DFT results

| Crystal | Symmetry | Case | Functional | Remark | Result |
|---|---|---|---|---|---|
| AlCoFeV | #216 | (110)-oriented surface, film 4.0 angstroms in thickness | LDA | - | density of states within about 0.2 eV of the Fermi level 0.906 states/eV per atom; largest spin moment on one atom 0.001 μB |
| VS2 | P-3m1 | - | PBE+D3(BJ) | - | density of states within about 0.2 eV of the Fermi level 0.686 states/eV per atom; mean Fermi velocity 3.403 10⁵ m/s |
| PtNiGe2 | P21/m | (010) surface, 7.3 Å film | PBE | - | density of states within about 0.2 eV of the Fermi level 0.524 states/eV per atom |
| MoNbZr2C4 | #12 | - | PBE | - | density of states within about 0.2 eV of the Fermi level 0.369 states/eV per atom; shear modulus (Hill average) 187.8 GPa; Young's modulus (Hill average) 457.0 GPa |
| HfSTe | #156 | - | LDA (VWN) | - | density of states within about 0.2 eV of the Fermi level 0.243 states/eV per atom; mean Fermi velocity 4.012 10⁵ m/s |
| InSbTe3 | #160 | - | PBE+D3(BJ) | doubtful | density of states within about 0.2 eV of the Fermi level 0.170 states/eV per atom |
| NiMg3C4 | #71 | (010)-oriented surface, film 10.8 angstroms in thickness | PBEsol | - | density of states within about 0.2 eV of the Fermi level 0.311 states/eV per atom |
| VTl2CS | #187 | - | r²SCAN+rVV10 | - | density of states within about 0.2 eV of the Fermi level 0.242 states/eV per atom; spin polarisation near the Fermi level 55.67 % |